First-principles data

| Crystal | System | Functional | Remark | Reactant adsorption energy (negative if bound) [eV] | ΔE_rxn (separated reactants → separated products) [eV] | Energy of the adsorbed products relative to the separated reactants, prior to desorption [eV] | Energy of desorption of the volatile reaction product [eV] |
|---|---|---|---|---|---|---|---|
| OH-terminated α-cristobalite SiO2(101) with 4.9 OH nm⁻² as single silanols | reaction O-GaCl2* + H2O → O-GaCl(OH)* + HCl (co-reactant's ligand exchange; following O-H* + GaCl3 → O-GaCl2* + HCl; the grafted Ga is bonded to one O and one OH of the surface), in-plane supercell area of 1.63 nm² | r²SCAN+rVV10 | not checked against measurements | -0.97 | 0.47 | 0.23 | 0.24 |